First-principles data

Hf2Si2O5N2 (amorphous), one H2O molecule, at one cell's lowest site, centred 2.15 Å from the nearest atom of the undisturbed glass, closest contact H to O 1.29 Å, at rest | r²SCAN+rVV10 (remark: a learned potential made the glass; for the intact gas, which may also react with the glass) | q_Bader(molecule) -0.03 e | length of the molecule's longest bond 1.068 Å | displacement of the most displaced atom of the amorphous host 0.29 Å | energy cost of deforming the glass 0.74 eV
perovskite-phase SrZrO3 with 2 erbium substituted for zirconium and 1 oxygen vacancy for every 8 formula units, lowest arrangement found, stress-free, space group Pm, pseudocubic axes a ≤ b ≤ c | PBEsol on r²SCAN+rVV10 geometries (remark: this method missed its lab check) | electronic contribution to the permittivity along a 4.51 | ε∞ along b 4.46 | ε∞ along c 4.46
ordered Hf0.5Zr0.5O2 (Pc), tungsten-aluminum pair (W_Hf–Al_Zr), polar orthorhombic phase, Hf and Zr in alternate (001) planes, charge +2, spin 1/2, about C1 symmetry, nucleus: Al with 6 O at 1.92 to 1.99 Å, part of the defect, 1.93 Å from the atom with the most spin | HSE (remark: the isotropic part lacks core polarization) | smallest-magnitude principal component of A(²⁷Al) -25.3 MHz | intermediate-magnitude principal value of the ²⁷Al hyperfine tensor -28.0 MHz | largest-magnitude principal component of A(²⁷Al) -28.5 MHz
TaB2 (P6/mmm), interstitial C, most stable site, C next to 2 B, host B displaced off the lattice sites, C taken from CH4 with release of H2 | r²SCAN (remark: not checked against measurements; the real crystal is probably full of vacancies, unlike this ideal one) | energy of solution ΔE_sol (ZPE not included) 6.98 eV | solution energy E_sol including zero-point energy 6.45 eV